PBEsol+DMFT predicts that La4CoBi2 (space group I4/mmm, #139) has a calculated band-gap energy of 0.00 eV.
LDA gives the AgZnAsO4(100) surface (space group I-4, #82) (7.5 Å film) (remark: doubtful: it includes the strain energy of another functional's geometry) a surface energy per unit area of 0.79 J/m^2.